{"formula": "ceria (CeO2)", "sg": "Fm-3m, No. 225", "case": "Rh on the Ce site", "xc": "HSE06 hybrid DFT", "remark": "a further charge may be stable", "highest stable defect charge state [e]": 7, "lowest stable charge state [e]": -3}
{"formula": "wurtzite indium nitride", "sg": "P63mc, No. 186", "case": "Ag on the In site", "xc": "r2SCAN with HSE06 band edges", "remark": "a charge may not be stable; a further charge may be stable; this method missed its lab check", "highest stable defect charge state [e]": 2}
{"formula": "cubic Zn7MgSe8", "sg": "F-43m, No. 216", "case": "Si on the Se site, ordered alloy, 16e site, 4 Zn neighbours at a mean 2.47 Å", "xc": "r2SCAN with HSE06 band edges", "remark": "a further charge may be stable; a charge may not be stable", "highest stable defect charge state [e]": 4}
{"formula": "tetragonal hafnium silicate (HfSiO4)", "sg": "I41/amd, No. 141", "case": "Au on the Si site", "xc": "DD-RSH-CAM", "remark": "a further charge may be stable", "highest stable defect charge state [e]": 1, "lowest stable charge state [e]": -3}
{"formula": "cubic Al3GaP4", "sg": "P-43m, No. 215", "case": "Sb on the Al site, chemically ordered alloy", "xc": "DD-RSH-CAM", "highest stable defect charge state [e]": 2}
{"formula": "B-niobium pentoxide", "sg": "C2/c, No. 15", "case": "interstitial F atom", "xc": "DD-RSH-CAM", "remark": "a lower state may be missing; a charge may not be stable; the guest may have taken a host atom's site; a further charge may be stable; this method missed its lab check", "highest stable defect charge state [e]": 4}
{"formula": "tetragonal Al2SbAs", "sg": "P-4m2, No. 115", "case": "Cd on the Al site, chemically ordered alloy", "xc": "HSE06 hybrid DFT", "remark": "a further charge may be stable; not checked against measurements", "highest stable defect charge state [e]": 0.00, "lowest stable charge state [e]": -1}
{"formula": "monoclinic arsenic triselenide", "case": "interstitial O atom", "xc": "r2SCAN+rVV10 with HSE06 band edges", "remark": "a lower state may be missing; the guest may have taken a host atom's site; a further charge may be stable", "highest stable defect charge state [e]": 2}
{"formula": "zincblende aluminum phosphide", "sg": "F-43m, No. 216", "case": "Ag on the Al site", "xc": "r2SCAN with HSE06 band edges", "highest stable defect charge state [e]": 1, "lowest stable charge state [e]": -2}
{"formula": "tetragonal BaTiO3", "sg": "P4mm", "case": "Er on Ti's site", "xc": "r2SCAN with HSE06 band edges", "remark": "the perfect host is probably unstable at 0 K; this method missed its lab check", "highest stable defect charge state [e]": 1, "lowest stable charge state [e]": -1}
{"formula": "tetragonal AlGaSb2", "sg": "P-4m2, No. 115", "case": "O on the Sb site, chemically ordered alloy", "xc": "r2SCAN+rVV10 with HSE06 band edges", "remark": "this method missed its lab check", "highest stable defect charge state [e]": 1, "lowest stable charge state [e]": -1}
{"formula": "galena (PbS)", "sg": "Fm-3m", "case": "interstitial Mg", "xc": "r2SCAN+rVV10 with HSE06 band edges", "remark": "a further charge may be stable; a lower state may be missing; this method missed its lab check", "highest stable defect charge state [e]": 2, "lowest stable charge state [e]": 0.00}
{"formula": "cristobalite-like GeSe2", "sg": "I-42d", "case": "Cu on Ge's site", "xc": "r2SCAN+rVV10 with HSE06 band edges", "remark": "a charge may not be stable; a further charge may be stable; this method missed its lab check", "highest stable defect charge state [e]": 2, "lowest stable charge state [e]": -3}
{"formula": "luzonite AlGa3As4", "sg": "P-43m, No. 215", "case": "Re on the Ga site, chemically ordered alloy", "xc": "HSE06 hybrid DFT", "highest stable defect charge state [e]": 1}
{"formula": "zincblende zinc sulfide", "case": "Br on the S site", "xc": "HSE06 hybrid DFT", "remark": "this method missed its lab check", "highest stable defect charge state [e]": 1, "lowest stable charge state [e]": 0.00}
{"formula": "Aurivillius-phase strontium bismuth tantalate", "sg": "Cmc21, No. 36", "case": "Er on the Ta site", "xc": "HSE06 hybrid DFT", "remark": "a further charge may be stable", "highest stable defect charge state [e]": 0.00, "lowest stable charge state [e]": -2}